[vdW-DF-cx] MgRu6As4 (P-6m2), Pt substituting for Ru (4-fold site), 1 in 18: DOS near EF (about ±0.4 eV) = 0.606 states/eV per atom
[BEEF-vdW] AlCo₂Mo (Fm3̄m): DOS near EF (about ±0.4 eV) = 0.831 states/eV per atom, spin polarization near the Fermi level = 26.53 %, largest on-site spin moment = 1.209 Bohr magnetons